First-principles data

crystal; symmetry; system; theory; remark; result
Hf3 O8 Zr1; #38; substitutional Nb impurity at the Hf site (site 1 of 2), 1/6 substitution; r2SCAN meta-GGA; -; total spin moment ms of the cell 1 μ_B
cubic aluminum trifluoride; -; neutral interstitial F, 32-site supercell; BLYP+D3(BJ); -; "total spin moment ms of the cell 1 μ_B; maximum local spin moment 0.811 μ_B"
Rb2ZnNiCl6; P-3; Ba substituting for Rb, 1 in 6; DFT (PBEsol); -; "total spin moment ms of the cell 4.999 μ_B; maximum local spin moment 1.275 μ_B"
NiPS3 (nickel hexathiohypodiphosphate); #12; neutral P monovacancy, 30-site supercell; PBE+D3(BJ); -; "total spin moment ms of the cell 3.002 μ_B; maximum local spin moment 0.942 μ_B"
Br2 O11 Te6; #63; substitutional S impurity at the Br site, 1/4 substitution; PBE+D3(BJ); -; "total spin moment ms of the cell 1 μ_B; maximum local spin moment 0.563 μ_B"
Ba1 O9 Sr2 Ti3; #123; neutral Ti monovacancy (site 1 of 2), 30-site supercell; DFT (PBEsol); doubtful: the moment doesn't fit the electron count, so bands are partly filled on this k-mesh; "total spin moment ms of the cell 1.333 μ_B; maximum local spin moment 0.242 μ_B"
C2 Si1 Zr1; #160; substitutional In impurity at the Si site, 1/7 substitution; DFT-LDA; doubtful; "total spin moment ms of the cell 0.146 μ_B; maximum local spin moment 0.012 μ_B"
Mo1 O6 W1; #99; substitutional H impurity at the O site (next to 1 Mo), 1/24 substitution; DFT (PBE); doubtful; "total spin moment ms of the cell 0.000 μ_B; maximum local spin moment 0.000 μ_B"